## LuTaS4 (space group C2/c, monoclinic), +1.5% uniaxial strain along [001]
HSE results
longest distance from Lu to its first shell of neighbours: 2.859 Å
mean transverse strain: -0.460 %